MnFe2Si2 (P4/m) by PBE -> net magnetization 0.00 μB per atom
TaWRe (Cmmm) by r²SCAN -> net magnetization 0.00 μB per atom
BiCoO3 (Pcca) by r²SCAN -> net magnetization 0.00 μB per atom
Mn2ScO4H (P2/c) by r2SCAN+rVV10 -> net magnetization 0.00 μB per atom
CaSnO3 (R-3) by HSE06 -> net magnetization 0.00 μB per atom
double perovskite Ba2MgWO6 (Fm-3m) by HSE06 -> net magnetization 0.00 μB per atom
Ni4CdSi (P4/mmm) by r²SCAN -> net magnetization 0.00 μB per atom
MnNiBe2 (P4/mmm) by r2SCAN+rVV10 -> net magnetization 0.00 μB per atom
β-TcCl3 by r2SCAN+rVV10 (remark: the magnetic order is undecided) -> net magnetization 0.00 μB per atom
Hg2Cd5S6Cl2 (Imm2) by r2SCAN+rVV10 -> net magnetization 0.00 μB per atom
Ca2Pb3O8 (R-3m) by r2SCAN+rVV10 -> net magnetization 0.00 μB per atom
Ag2S (Cmcm) by r2SCANh -> net magnetization 0.00 μB per atom